Compound	Symmetry	System	Theory	Remark	Result
SiH2Cl2 adsorbed on bare Ta(110)	-	coverage 0.81 per nm², reacted: split into SiH (on Ta), H (on Ta) and 2 × Cl (on Ta), 1 Si-H and 2 Si-Cl bonds opened	r2SCAN+rVV10	-	shortest bond from adsorbate Si to surface Ta 2.51 angstrom; shortest bond from adsorbate Cl to surface Ta 2.52 angstrom; shortest bond from adsorbate H to surface Ta 2.02 angstrom
gaseous BCl2(PH3)	-	name: dichloro(phosphine)boron	ωB97M-V//ωB97X-D3(BJ)	-	weight of H-centered 1s orbitals in the relaxed anion's excess-electron orbital 67 %; weight of P-centered 3p orbitals in the relaxed anion's excess-electron orbital 11 %; weight of B-centered 2s orbitals in the relaxed anion's excess-electron orbital 7 %; weight of B-centered 2p orbitals in the relaxed anion's excess-electron orbital 5 %; weight of Cl-centered 3p orbitals in the relaxed anion's excess-electron orbital 4 %; fraction of the relaxed anion's excess-electron orbital outside the occupied free-atom shells 6 %
Ce-doped tetragonal ZrO2 (P42/nmc) with 6.25% of the cation sites substituted	-	in-plane lattice fixed to the polar phase's (111) plane at -1% biaxial strain, most stable orientation of this phase, one Zr30Ce2O64 special quasirandom structure	DFT-PBEsol	the same calculation in r2SCAN+rVV10 missed its lab check	average clamped static dielectric constant 50.3; static permittivity normal to the film at fixed strain, with its fourfold axis at about 55° to the film's normal 61.6; smallest principal component of the clamped static dielectric tensor 21.1; intermediate principal static dielectric constant (strain-clamped) 49.6; largest principal static ε_r at constant strain 80.3
single Ag adatom on the Al(111) surface	-	not reacted with the substrate	r2SCAN+rVV10	this method missed its lab check	adatom adsorption energy vs. free atom, sign chosen so that positive means bound 2.39 eV
HCN* → CN* + H* step on the Si-terminated RhSi(011) slab (MnP prototype, axes b < a < c)	-	-	rev-vdW-DF2	not checked against measurements	energy change of the surface reaction, each species adsorbed on its own 0.06 eV
gas-phase protolysis Ru(EtCp)(dmpd) + CH3OH → Ru(CH3O)(dmpd) + EtCpH	-	EtCpH: 1-ethylcyclopentadiene, dmpd: 2,4-dimethylpentadienyl	PW6B95-D3(BJ)//ωB97X-D3(BJ)	the same calculation in ωB97M-V missed its lab check on transition metals' reaction enthalpies	298 K reaction enthalpy 212.0 kJ mol⁻¹
As in place of one Si atom in the top plane of the Si-terminated IrSi(011) surface	-	axes b < a < c	RPBE on rescaled rev-vdW-DF2 geometries	the same calculation in rev-vdW-DF2 missed its lab check on pure metals	E_form(As_Si) with respect to AsH3(g) − 3/2 H2(g) and solid Si -0.33 eV
Sn substituting for Ga together with added F near the amorphous SiO2/amorphous InGaZnO4 interface (structural model 2)	-	6.3 Å into the a-InGaZnO4 from interface 1	hybrid DFT (HSE06)	one site in one model; shallow levels aren't counted; includes a wider rearrangement of the stack	stable defect charge from VBM to CBM of amorphous InGaZnO4 0.00 e
NbN (niobium mononitride)	P-6m2	H at a vacancy trap on the Nb sublattice	r2SCAN+rVV10 on rescaled r2SCAN geometries	not checked against measurements	log10 of the vacancy concentration per host atom required to trap 50% of the H at 100 °C -10.5; log10 of the vacancy concentration per host atom required to trap 50% of the H at 400 °C -6.1; log10 of the vacancy concentration per host atom required to trap 50% of the H at 800 °C -4.1
a single Cu adatom on Ru(0001) with Mo in a quarter of its top layer	-	-	RPBE	the same calculation in r2SCAN+rVV10 missed its lab check on metal adatoms; the added element's arrangement is assumed	energy of adsorption from the free atom (negative for stable adsorption) -2.894 eV
the gas-phase dissociation MoCpMe⁻ → MoCp⁻ + CH3	-	-	ωB97M-V//ωB97X-D3(BJ)	not checked against measurements	reaction energy for dissociation at 0 K 2.61 eV
gas-phase dissociative ionization e⁻ + SiEtF → SiF⁺ + C2H5 + 2 e⁻	-	-	ωB97M-V//ωB97X-D3(BJ)	not checked against measurements	thermochemical threshold at 0 K 10.24 eV
GaAs (gallium(III) arsenide)	F-43m	ordered alloy formed by replacing 1 out of every 8 Ga atoms with C, neutral Ga7CAs8 supercell, space group F-43m, uniaxial tension along [111], all other stress components relaxed	DFT-PBEsol	-	true stress at 12.5% elongation 7.88 GPa; true stress at 13.1% elongation 8.15 GPa; true stress at 13.8% elongation 8.41 GPa; true stress at 15% elongation 8.91 GPa; true stress at 17.5% elongation 9.65 GPa; true stress at 20% elongation 9.95 GPa
formation of [TeO(H3SiO4)(OH)4]⁻ and H2O from [TeO(OH)5]⁻ and H4SiO4 in aqueous media	-	ligand, in any protonation state: silicate	LC-ωPBE-D3(BJ)/SMD//B3LYP-D4 with no outer waters	not checked against measurements, and ωB97M-V/SMD's mean absolute error on binding constants is 8.1 log units	log K_eq at 25 °C 3.3
amorphous In-Ga oxide (In:Ga = 1:1)	-	O atom (bonded to 2 In and 1 Ga at 1.84 to 2.18 Å) (the higher in coupling of 2 such), defect-free, quenched sample 3	LAK on r2SCAN geometries	such values missed their lab check; a learned potential made the glass; the sign means little, as η is near 1	oxygen-17 quadrupolar coupling C_Q 4.33 MHz
C	Fd-3m	N on C's site next to N on C's site, in its lowest form at each charge	DD-r2SCAN	-	minimum principal component of the elastic dipole tensor for q = 0 (positive = expansive) -8.5 eV; middle principal value of the elastic dipole tensor P_ij at q = 0 (positive = expands the crystal) -8.5 eV; highest principal component of the elastic dipole tensor, P_max (charge state 0, positive for expansion of the host) 28.7 eV
monoclinic hafnium dioxide	P2_1/c	La_Hf defect, μ_tot(q = 0) = 1 μB, μ_tot(q = -1) = 0 μB	DD-r2SCAN	such barriers missed their lab check, and real ones can be far lower	classical barrier for electron capture at charge state 0 (configuration-coordinate diagram) 1.68 eV
the reaction Rh(acac)(CO)2* → Rh(CO)2* + acac* on Rh(111) precovered with 10.2 O per nm²	-	1.57 nm² cell, acac: acetylacetonate	rev-vdW-DF2	this method missed its lab check on clean surfaces' barriers; a lower path may have been missed; any barrier to entering the layer is left out	E_TS − E(gas-phase reactant) -0.36 eV
hydrogen-covered silicon (001)-2×1 surface with its in-plane lattice parameter changed by +1.5%	-	reaction SiH4(g) + H* → SiH3* + H2(g) (exchange with a surface group; the molecule's Si atom gives one of its own H atoms to the leaving group, and takes the surface's) at a surface Si atom, A = 2.44 nm² per surface cell	ωB97M-V//r2SCAN+rVV10	not checked against measurements	activation energy from the adsorbed state 2.58 eV; apparent barrier referenced to separated reactants 2.30 eV; energy barrier of the reverse surface reaction, from adsorbed products 2.44 eV; maximum uphill energy along the full pathway through desorption, from any state to any later one 2.58 eV
Ti atom inserted into amorphous Ta4N5	-	starting positions at the largest voids, after relaxation, mean over sites	DFT (r2SCAN)	not checked against measurements; a learned potential made the glass	formation energy in the Ti-rich limit (bulk Ti reference) -1.72 eV
the reaction CH3C* → CH2C* + H* on Si/Ti-terminated C54-TiSi2(131) (axes a < b < c)	-	-	r2SCAN+rVV10//rev-vdW-DF2	the same calculation in rev-vdW-DF2 missed its lab check	transition-state energy relative to the adsorbed reactant 0.55 eV
lone Ru adatom on the Cu-alloyed Co(0001) surface, with Cu in 25% of top-layer sites	-	-	transition-state theory on RPBE	not checked against measurements; the added element's arrangement is assumed	rate constant k_hop(25 °C) per path, easiest direction 100 s⁻¹; rate constant k_hop(100 °C) per path, easiest direction 12000 s⁻¹; rate constant k_hop(250 °C) per path, easiest direction 2.6e+06 s⁻¹; rate constant k_hop(400 °C) per path, easiest direction 5.3e+07 s⁻¹
a-SiCN:H with 21 at.% H (modeled as Si46N32C26H28)	-	reaction Si-H + HF → Si-F + H2 of one molecule with one Si-H bond, at one 1.49 Å bond picked as typical, with the attacked Si bonded to H at 1.49, N at 1.81, C at 1.94 and C at 2.13 Å, and the leaving H to 1 Si	rev-vdW-DF2 on r2SCAN+rVV10 geometries	the same calculation in r2SCAN+rVV10 missed its lab check on reaction energies; the glass is a bond-switching model; this glass's gap and easiest reactions may be those of defects	reaction energy ΔE (from the isolated molecule and bare glass, byproduct released as gas, negative if favorable) -1.41 eV
C11b MoSi2(110) / one sheet of h-BN / C11b MoSi2(110) junction	-	listed from the bottom up, matched at 1:3:1 surface cells, strained by up to 2.2%, close-packed rows parallel, taking the sheet's zigzag rows	r2SCAN+rVV10	an idealized interface	net Bader charge of the lower MoSi2 layer normalised by area 0.8 e/nm²; net Bader charge per area of the h-BN -1.5 e/nm²; net Bader charge per area of the upper MoSi2 0.8 e/nm²
NiAl(110) surface carrying 17.3 adsorbed sulfur atoms per nm², with no adsorbates beforehand	-	removal of one surface atom as Ni(g), surface area of 0.92 nm² per cell	RPBE//r2SCAN+rVV10	not checked against measurements; a rebuilt layer, which a real surface needn't reach; an upper bound; r2SCAN+rVV10's magnetism here may be an artefact	energy cost of removal at the easiest site found, with any ligands abstracted from the surface 4.10 eV
amorphous In-Ga-Zn oxide (In:Ga:Zn = 3:2:1)	-	O atom (bonded to 1 In and 2 Ga; to 2 Ga without the defect; 3.72 Å from the defect) at an O vacancy (charge +2; the missing O was bonded to 2 In, 1 Ga and 1 Zn; nearest metals Zn at 2.5 Å, In at 2.8 Å, Ga at 2.8 Å, In at 3.3 Å and In at 3.5 Å)	HSE06 on r2SCAN geometries	such values missed their lab check; a learned potential made the glass; includes a lasting rearrangement of the glass	oxygen-17 quadrupolar coupling C_Q 6.78 MHz
gas-phase dissociative electron attachment e⁻ + SnMe2(SiH3) → SnMe(SiH3)⁻ + CH3	-	-	CCSD(T)//ωB97X-D3(BJ)	not checked against measurements	thermochemical threshold at 0 K 0.41 eV
gas-phase dissociative ionization e⁻ + LaCl2(SMe) → LaCl2 + SMe⁺ + 2 e⁻	-	-	r2SCAN-D4//ωB97X-D3(BJ)	not checked against measurements	thermochemical threshold at 0 K 12.70 eV
Cu (copper)	Fm-3m	pair of substitutional nickel (replacing copper) and interstitial oxygen atoms, 108-atom host supercell	DFT (r2SCAN)	-	Ni–O distance in the lowest-energy configuration found 1.87 angstrom
gas-phase ion-pair formation e⁻ + Si(OMe)3(OPh) → Si(OMe)3⁺ + OPh⁻ + e⁻	-	-	r2SCAN-D4//ωB97X-D3(BJ)	not checked against measurements	thermochemical threshold at 0 K 8.31 eV
amorphous mixed oxide of indium, gallium and zinc in the atomic proportions 2:1:1	-	Ga atom (bonded to 4 O at 1.85 to 2.00 Å), quenched structure 6, no defects	r2SCAN with semicore states	such values missed their lab check; a learned potential made the glass	⁷¹Ga QCC (C_Q) 23.2 MHz
free pair of neutral sodium and xenon atoms	-	zero of energy at infinitely separated atoms, lowest electronic state obtained	scalar-relativistic LDA	not checked against measurements	interaction potential at an internuclear distance of 0.2 Å 10438.7 eV; interaction potential at an internuclear distance of 0.25 Å 6434.9 eV; interaction potential at an internuclear distance of 0.3 Å 4279.9 eV; interaction potential at an internuclear distance of 0.4 Å 2116.9 eV; interaction potential at an internuclear distance of 0.45 Å 1531.0 eV; interaction potential at an internuclear distance of 0.5 Å 1135.3 eV